DFT results

vdW-DF-cx predicts that Sc<sub>3</sub>TiN<sub>4</sub> in Pm-3m (remark: doubtful: it includes the strain energy of another functional's geometry) has a mixing energy relative to ScN and TiN in the Fm-3m structure of 11.06 meV atom⁻¹.